Calculated properties

DFT-PBEsol gives a neutral Mn vacancy in CoMnO3 (space group R-3) (40-atom cell) (remark: doubtful: the moment doesn't fit the electron count, so bands are partly filled on this k-mesh) a density of states within about 0.4 eV of the Fermi energy of 0.581 states/eV per atom, a spin polarization near the Fermi level of 1.06 %, a total spin moment m_s of the cell of 14.79 μ_B and a maximum site-projected spin moment of 2.357 μ_B.

r2SCAN+SOC gives GaNi5Ir2 (space group Fmmm) a density of states within about 0.4 eV of the Fermi energy of 1.237 states/eV per atom.

DFT-PBEsol gives a v_{Au} (q = 0) center (site 2 of 3) in Sn3AgAu4Sr2 (space group P-4m2) (30 atoms per supercell) a density of states within about 0.4 eV of the Fermi energy of 0.421 states/eV per atom.

r2SCAN+SOC predicts that TiWZr2Te8 (space group P-1) has a density of states within about 0.4 eV of the Fermi energy of 0.523 states/eV per atom.

DFT-PBEsol gives AuMg2Ba (space group R3m) a density of states within about 0.4 eV of the Fermi energy of 0.711 states/eV per atom.

DFT-PBEsol predicts that Fe2CoGaC (space group P2/m) has a density of states within about 0.4 eV of the Fermi energy of 0.935 states/eV per atom, a spin polarization near the Fermi level of -32.84 % and a maximum site-projected spin moment of 0.929 μ_B.

DFT-PBEsol gives a neutral O interstitial in SrNi4SbAs2 (space group P4/mmm) (32-atom cell) a density of states within about 0.4 eV of the Fermi energy of 0.704 states/eV per atom.

DFT-PBEsol predicts that a W_{Ir} center in Cu3Au-type Ir3V (site fraction 1/24) has a density of states within about 0.4 eV of the Fermi energy of 0.685 states/eV per atom.

WC predicts that a Na_{Ta} center in CoTa2 (space group I4/mcm) (site fraction 1/16) has a density of states within about 0.4 eV of the Fermi energy of 0.979 states/eV per atom.

hybrid DFT (HSE06) gives an Au_{Cu} center in CuY2Ca (space group P4/mmm) (site fraction 1/8) a density of states within about 0.4 eV of the Fermi energy of 0.746 states/eV per atom.

DFT-PBEsol predicts that Al4Cu2W3 (space group C2/m) has a density of states within about 0.4 eV of the Fermi energy of 0.614 states/eV per atom.

DFT-PBEsol gives a v_{Al} (q = 0) center (site 2 of 3) in Al3Ir4Fe (space group P4/mmm) (32 atoms per supercell) a density of states within about 0.4 eV of the Fermi energy of 0.339 states/eV per atom, a spin polarization near the Fermi level of -14.43 %, a total spin moment m_s of the cell of 17.2 μ_B and a maximum site-projected spin moment of 3.216 μ_B.

hybrid DFT (HSE06) gives a Ca_{In} (q = 0) center in InZn3Ca4 (space group I4/mmm) (32 atoms per supercell) a density of states within about 0.4 eV of the Fermi energy of 0.554 states/eV per atom.

vdW-DF-C09 predicts that a Sb_{Si} center (next to 4 Mo, 3 Si and 3 Ti) in Mo2Ti4Si5 (space group C2/c) (site fraction 1/20) has a density of states within about 0.4 eV of the Fermi energy of 0.527 states/eV per atom.

HSE06+D3(BJ) gives a Te_{i} (q = 0) center in Pt5Se9Te (space group P3m1) (45 atoms per supercell) a density of states within about 0.4 eV of the Fermi energy of 0.172 states/eV per atom.

vdW-DF predicts that TiTaPt2Al4 (space group Pmm2) has a density of states within about 0.4 eV of the Fermi energy of 0.656 states/eV per atom.

DFT-PBEsol predicts that a P_{Si} center (next to 3 C) in Ge2SiC (space group Pm) (site fraction 1/6) has a density of states within about 0.4 eV of the Fermi energy of 0.152 states/eV per atom.

DFT (r2SCAN) predicts that a two-dimensional (2D) nanosheet of VZr2Te6 has a density of states within about 0.4 eV of the Fermi energy of 0.409 states/eV per atom, a spin polarization near the Fermi level of 51.64 % and a maximum site-projected spin moment of 1.895 μ_B.

optB88-vdW gives SrCa2Ag9 (space group C2/m) a density of states within about 0.4 eV of the Fermi energy of 0.419 states/eV per atom.

DFT-PBEsol gives Ti8Cd3Cu (space group C2/m) a density of states within about 0.4 eV of the Fermi energy of 0.844 states/eV per atom.

OFR2 predicts that AlPt2TiSr (space group I-4m2) has a density of states within about 0.4 eV of the Fermi energy of 0.904 states/eV per atom.

DFT-PBEsol gives Au substituting for Ga (4-fold site) in Sr2ZnGa3Al4 (space group P-4m2) (1 in 12) a density of states within about 0.4 eV of the Fermi energy of 0.268 states/eV per atom.

r2SCAN+SOC predicts that a C_{P} center (site 1 of 2) in PtMgP (space group Pmc2_1) (site fraction 1/8) has a density of states within about 0.4 eV of the Fermi energy of 0.201 states/eV per atom.

DFT-PBEsol gives Ti8Ru3Pd (space group P4/mmm) a density of states within about 0.4 eV of the Fermi energy of 0.909 states/eV per atom.